[HSE06 ΔSCF on r2SCAN geometries] amorphous InGaZnO4, O atom (of a hydroxyl; neighbours Ga at 2.02 Å (which has 5 O), In at 2.28 Å (6 O), In at 2.33 Å (5 O); H at 0.983 Å; 0.98 Å from the defect) at interstitial H (charge +1; as a hydroxyl; nearest metals In at 2.5 Å, In at 2.7 Å, In at 2.7 Å, Ga at 2.7 Å and Ga at 2.8 Å) (remark: a learned potential made the glass; without the cell's charged background, about 0.2 eV higher per unit of positive charge): core-level O 1s binding-energy shift (relative to its element's mean in the defect-free film) = 1.60 eV